Simulation summary

| compound | symmetry | case | functional | remark | maximum zone-center phonon frequency (no LO-TO splitting) [cm-1] |
|---|---|---|---|---|---|
| tetragonal CuIr4V4Zn3 | I4mm, #107 | - | SevenNet-0 (machine-learned potential) | without LO-TO splitting | 266 |
| CaMg2Au2 | I4/mmm | - | vdW-DF-C09 | without LO-TO splitting | 330 |
| trigonal Pb5Se5TeZn | P3, #143 | - | PET-OMat-S (machine-learned potential) | without LO-TO splitting | 170 |
| tetragonal Au2Cu3 | I4/mmm, #139 | - | PET-MAD-S 1.6 (machine-learned potential) | without LO-TO splitting | 198 |
| InAlTe2 | Pnma | - | PBEsol | without LO-TO splitting | 345 |
| GdSc2ZnN | P4/mmm | - | PBEsol | without LO-TO splitting | 451 |
| TiIr5 | F-43m | - | SevenNet-l3i5 (machine-learned potential) | without LO-TO splitting | 214 |
| Li2BaSnO4 | I-42m | - | PBEsol | without LO-TO splitting | 615 |
| orthorhombic Ni5Pt7 | Pmm2, #25 | - | PBEsol | without LO-TO splitting | 262 |
| orthorhombic SSc4W3 | Cmmm, #65 | - | PBEsol | without LO-TO splitting | 377 |
| Zr2CoPdSi2 | C2/m | - | PET-OMat-S (machine-learned potential) | without LO-TO splitting | 371 |
| trigonal Cl6CoInMg | P312, #149 | - | MACE-MPA-0 (machine-learned potential) | without LO-TO splitting | 296 |
| monoclinic Co2Ni3Pt2 | C2/m, #12 | - | HSE06 | doubtful: it relaxed to a cell whose proportions differ from the given one's by over 8%; without LO-TO splitting | 239 |
| CaAl2S4 | I422 | -0.8% uniaxial strain along [100] | PBEsol | without LO-TO splitting | 508 |
| tetragonal Cd4SSe2Te | I-42m, #121 | - | PBEsol | without LO-TO splitting | 267 |
| rhombohedral Ge5S7Sn2 | R-3m, #166 | - | PET-OMAD-S (machine-learned potential) | without LO-TO splitting | 243 |
| tetragonal AgIn5 | P4/mmm, #123 | - | PBEsol | without LO-TO splitting | 116 |
| cubic Cl3KNi | Pm-3m, #221 | - | PBEsol | not the ground state; doubtful; without LO-TO splitting | 271 |
| rhombohedral C7Hf3Si4 | R3m, #160 | - | SevenNet-0 (machine-learned potential) | without LO-TO splitting | 835 |
| monoclinic Cr2GaNaO8 | C2/m, #12 | - | PET-MAD-S 1.6+D3(BJ) (machine-learned potential) | without LO-TO splitting | 1008 |
| orthorhombic B4Co2Cr | Immm, #71 | - | PBEsol | without LO-TO splitting | 934 |
| tetragonal AlCCoFe2 | P4/mmm, #123 | - | PET-OMat-S (machine-learned potential) | without LO-TO splitting | 677 |
| monoclinic Cd3Zn8 | C2/m, #12 | - | r2SCAN | doubtful: it relaxed to a cell whose proportions differ from the given one's by over 8%; without LO-TO splitting | 195 |
| tetragonal Ni6SiTi | P4/mmm, #123 | - | PET-OMat-S (machine-learned potential) | without LO-TO splitting | 307 |